First-principles data

HSE03 run on SiTeZr (space group P4/nmm), 2D sheet, 2-layer finished: work function φ = 5.09 eV
GGA-PBEsol run on FeMnV₂ (110) surface (space group P4/mmm), t_film = 4.0 Å (remark: doubtful) finished: work function φ = 4.69 eV